{"formula": "triclinic Ba8 F40 La1 Rh7(0 0 1) slab", "sg": "P-1", "xc": "r2SCAN", "remark": "perhaps lowered by a distortion", "surface energy γ [J m-2]": 0.63}